DFT results

Calculations on the etch step (*O)3SiF + HF(g) → (*O)2SiF2 + *OH (HF breaking the Si-O back bond, with a neighbouring group of the surface as the proton's relay) on amorphous SiO₂ with a surface OH concentration of 4.1 × 10¹⁴ cm⁻² (one Si at the site coordinated before the step to F at 1.59 Å and O at 1.60, 1.63 and 1.63 Å, 1.45 nm² simulation cell) with ωB97M-V//r2SCAN+rVV10 with a CCSD(T) cluster correction (remark: not checked against measurements; one patch of a glass that a learned potential made; one site of one small amorphous model; the reference surface relaxed to a lower form; the surface is metastable, as it has a lower form) yield an E_ads before reaction (negative = bound) of -0.61 eV and a ΔE from the separated reactants to the product of -1.44 eV. Calculations on the reaction N-H* + HfCp(NMe2)3 → N-Hf(C5H5)(NMe2)2* + HNMe2 (first ligand exchange) on β-Si₃N₄(0001) with mixed NH₂ (6.0 per nm²) and NH (6.0 per nm²) termination (surface cell area 1.50 nm²) with ωB97M-V//r2SCAN+rVV10 (remark: not checked against measurements) yield an E_ads before reaction (negative = bound) of -0.93 eV, an overall reaction energy, from separated reactants to separated products of -0.53 eV, a best-site reaction energy including product desorption, from separated reactants to separated products (best of the sites found) of -0.63 eV and a reaction energy to the adsorbed product state, referenced to the separated reactants, before desorption of -0.17 eV. With HSE06-D3(BJ)//r2SCAN+rVV10, we obtain for the ligand transfer O* + CCl4 → O-CCl3* + Cl*, which hands Cl to a top Al atom (originally bonded to 3 O) on bare amorphous Al₂O₃ surface (surface unit cell of 1.11 nm²) (remark: not checked against measurements; one patch of a glass that a learned potential made) an E_ads before reaction (negative = bound) of -0.72 eV and a ΔE from the separated reactants to the product of -2.55 eV. Calculations on the etch step (*Si)SiH(OH)2 + HCl(g) → *SiH + SiHCl(OH)2(g) (HCl breaking the last Si-Si back bond) on H/Si(111) at a coverage of one H on every top-layer Si atom (1.15 nm² supercell) with HSE06-D3(BJ)//r2SCAN+rVV10 with a ωB97M-V cluster correction (remark: not checked against measurements) yield an adsorption energy E_ads before reaction (negative = exothermic) of -0.27 eV, an energy of the separated products relative to the separated reactants of -0.84 eV, an E(adsorbed products) − E(separated reactants) of -1.13 eV and an E_des of the gaseous product of 0.29 eV. Calculations on the etch step (*Ge)3GeH + HF(g) → (*Ge)3GeF + H2(g) (HF replacing H) on Ge(111), with one H on each top Ge atom (1.25 nm² cell) with HSE06-D3(BJ)//r2SCAN+rVV10 with a ωB97M-V cluster correction (remark: not checked against measurements) yield an adsorption energy E_ads before reaction (negative = exothermic) of -0.11 eV, an energy of the separated products relative to the separated reactants of -0.31 eV, an E(adsorbed products) − E(separated reactants) of -0.37 eV and an E_des of the gaseous product of 0.06 eV. With r2SCAN+rVV10, we obtain for the reaction SiH4(g) + H* → SiH3* + H2(g) (exchange with a surface group; the molecule's H atom bonds to the surface group's H atom, and the rest of the molecule stays on the surface) at a surface P atom on H-covered In0.5Ga0.5P(001)-2×2 (one H on each dimer, 1.28 nm² cell) (remark: not checked against measurements; one random arrangement of the alloy) an E_ads before reaction (negative = bound) of -0.27 eV, an overall reaction energy, from separated reactants to separated products of 0.16 eV, a reaction energy to the adsorbed product state, referenced to the separated reactants, before desorption of 0.10 eV and a desorption energy of the volatile product of 0.07 eV. With rev-vdW-DF2//r2SCAN+rVV10, we obtain for the etch step HBr(g) → Br (on 2 La) + H (on 1 O) (HBr splitting its H-Br bond, starting over La and O) on pristine hexagonal La₂O₃(0001) (surface unit cell of 1.20 nm²) (remark: not checked against measurements) an E_ads before reaction (negative = bound) of -0.27 eV and a ΔE from the separated reactants to the product of -1.82 eV. With HSE06-D3(BJ)//r2SCAN+rVV10, we obtain for the etch step *AlBr + HBr(g) → *AlBr-Br + H (on 1 N) (HBr splitting its H-Br bond; once the site has reacted with 1 HBr) on clean AlN(101̄0) surface (0.93 nm² supercell) (remark: not checked against measurements) an adsorption energy E_ads before reaction (negative = exothermic) of -0.99 eV. With r2SCAN+rVV10, we obtain for the etch step CF3I(g) → CF3 (on 1 Hf and 1 O) + I (on 1 Hf) (CF3I breaking its C-I bond) on bare amorphous HfO₂ surface (surface unit cell of 1.19 nm²) (remark: not checked against measurements; one patch of a glass that a learned potential made) an E_ads before reaction (negative = bound) of -0.94 eV and a ΔE from the separated reactants to the product of -2.23 eV. With RPBE//r2SCAN+rVV10, we obtain for the reaction Si-H* + HfCl4 → Si-HfCl3* + HCl (ligand exchange on a hydrogen-ended surface) on 4H-SiC(0001), with one H on each top Si atom (surface cell area 0.98 nm²) (remark: not checked against measurements; on the hexagonally stacked one of this polytype's two terraces) an E_ads before reaction (negative = bound) of 0.17 eV, an overall reaction energy, from separated reactants to separated products of 2.68 eV, a reaction energy to the adsorbed product state, referenced to the separated reactants, before desorption of 2.74 eV and a desorption energy of the volatile product of -0.06 eV. With rev-vdW-DF2//r2SCAN+rVV10, we obtain for the reaction SiH4(g) → SiH3* + H* (dissociative adsorption; SiH3 goes to the Ga adatom and H to the N rest atom) at an adatom and the nearest rest atom (bare Ga and bare N) on clean GaN(000-1)-2×2 with Ga adatoms (1.05 nm² cell) (remark: not checked against measurements) an E_ads before reaction (negative = bound) of -0.31 eV and a ΔE_rxn from the separated reactants to the product of -2.81 eV. Calculations on the reaction Pt(MeCp)Me3 → Pt(MeCp)Me2* + Me* (dissociative adsorption) on clean ruthenium (0001) surface (surface cell area 1.01 nm²) with r2SCAN+rVV10 (remark: not checked against measurements) yield an E_ads before reaction (negative = bound) of -1.23 eV and a ΔE_rxn from the separated reactants to the product, at the most favourable site found of -3.64 eV. Calculations on the etch step CH3Cl(g) → CH3 (on 1 O) + Cl (on 2 In) (CH3Cl breaking its C-Cl bond) on bare (111) surface of cubic bixbyite In₂O₃ (1.78 nm² supercell) with rev-vdW-DF2//r2SCAN+rVV10 (remark: not checked against measurements) yield an adsorption energy E_ads before reaction (negative = exothermic) of -0.71 eV and a reaction energy ΔEr (product relative to isolated reactants) of -1.75 eV. With r2SCAN+rVV10, we obtain for the reaction SiH2Cl2(g) → SiHCl2* + H* (dissociative adsorption) at neighbouring atoms of two dimers in one row (bare Ge and bare Ge) on bare silicon (001) wafer surface, 2×1 reconstructed (surface cell area 2.36 nm²) (remark: not checked against measurements) an E_ads before reaction (negative = bound) of -0.45 eV. Calculations on the etch step SOCl2(g) → Cl (on 1 Mg) + SOCl (on 2 Mg and 1 O) (SOCl2 breaking its S-Cl bond) on clean MgO(100) surface (1.41 nm² supercell) with HSE06-D3(BJ)//r2SCAN+rVV10 (remark: not checked against measurements) yield an adsorption energy E_ads before reaction (negative = exothermic) of -0.91 eV and a reaction energy ΔEr (product relative to isolated reactants) of -1.74 eV. Calculations on the reaction MoO2Cl2 → MoO2Cl* + Cl* (dissociative adsorption) on pristine amorphous InGaZnO₄ (1.16 nm² surface cell) with rev-vdW-DF2//r2SCAN+rVV10 (remark: not checked against measurements; one patch of a glass that a learned potential made) yield an adsorption energy E_ads of the reactant (negative = exothermic) of -2.52 eV, a ΔE_rxn (separated reactants → product) of -2.00 eV and a reaction energy (from the separated reactants to the product, at the best site found) of -2.82 eV. Calculations on the reaction SiH4(g) → SiH3* + H* (dissociative adsorption) at the two atoms of one dimer (bare Si and bare Si) on clean Si(001)-2×1 with a single As atom immediately beneath the site (surface cell area 2.36 nm²) with r2SCAN+rVV10 (remark: not checked against measurements) yield an E_ads before reaction (negative = bound) of -0.38 eV and a ΔE_rxn from the separated reactants to the product of -2.08 eV. With RPBE//r2SCAN+rVV10, we obtain for the ligand transfer F* + SiHCl(CH3)2 → Cl* + SiHF(CH3)2, which hands Cl to a top Zn atom (originally bonded to 4 F and 1 O) on (101̄0) surface of fluorinated wurtzite-type ZnO, 11.9 F atoms/nm² (surface unit cell of 1.34 nm²) (remark: not checked against measurements; the surface is metastable, as it has a lower form) an E_ads before reaction (negative = bound) of 0.50 eV, a net reaction energy including product desorption, relative to the separated reactants of -0.75 eV, a reaction energy to the adsorbed products, referenced to the separated reactants, excluding desorption of 0.36 eV and an energy to desorb the gaseous product of -1.12 eV. Calculations on the ligand transfer F* + AlCl3 → Cl* + AlFCl2, which hands Cl to a top Zr atom (originally bonded to 6 F) on (100) surface of β-ZrF₄ (surface unit cell of 1.54 nm²) with rev-vdW-DF2//r2SCAN+rVV10 (remark: not checked against measurements) yield an E_ads before reaction (negative = bound) of -1.32 eV, a net reaction energy including product desorption, relative to the separated reactants of 0.03 eV, a reaction energy to the adsorbed products, referenced to the separated reactants, excluding desorption of -1.40 eV and an energy to desorb the gaseous product of 1.43 eV. With HSE06-D3(BJ)//r2SCAN+rVV10, we obtain for the reaction SiHCl3(g) → SiHCl2* + Cl* (dissociative adsorption) at the two atoms of one dimer (bare Si and bare Si) on H-terminated Si(001)-(2×1) apart from the reaction site, with one subsurface Sn atom directly below the reaction site (surface cell area 2.36 nm²) (remark: not checked against measurements) an E_ads before reaction (negative = bound) of -0.55 eV and a ΔE_rxn from the separated reactants to the product of -2.62 eV.